GGA-PBEsol predicts that C6H14N4O4S2 (No. 2) (remark: doubtful: it includes the strain energy of another functional's geometry) has a formation energy from the elements of -0.44 eV per atom. GGA-PBEsol predicts that Y2TaN3O (Immm) has a formation energy from the elements of -1.81 eV per atom. r2SCAN+rVV10 predicts that WMoTe4 (tungsten molybdenum telluride) (No. 38) has a formation energy from the elements of -0.18 eV per atom. DFT-LDA gives La2Ni4ZnGa3 (P-4m2) (remark: doubtful: it includes the strain energy of another functional's geometry) a formation energy from the elements of -0.51 eV per atom. rev-vdW-DF2 gives Ge3Bi2Se2Te4 (No. 160) a formation energy from the elements of -0.15 eV per atom. PET-OMat-S (machine-learned potential) gives Au5Al (P4/mmm) (remark: doubtful: it relaxed to a cell whose proportions differ from the given one's by over 8%) a formation energy from the elements of -0.16 eV per atom. GGA-PBEsol predicts that intermetallic Hf2Pt3Mn3 (No. 47) has a formation energy from the elements of -0.57 eV per atom. r²SCAN predicts that RbBi2NbSe6 (rubidium bismuth niobium selenide) (No. 12) (remark: doubtful: it includes the strain energy of another functional's geometry) has a formation energy from the elements of -0.65 eV per atom. r²SCAN gives ScCuAl4Ge2 (R-3m) a formation energy from the elements of -0.36 eV per atom. WC gives Hg4SnSe2Te3 (R-3m) (remark: doubtful: it includes the strain energy of another functional's geometry) a formation energy from the elements of -0.24 eV per atom. PET-MAD-S 1.6 (machine-learned potential) predicts that SrTaH7 (strontium tantalum hydride) (No. 11) has a formation energy from the elements of -0.12 eV per atom. SevenNet-l3i5 (machine-learned potential) gives intermetallic MnCu14Sn (No. 123) a formation energy from the elements of 0.05 eV per atom.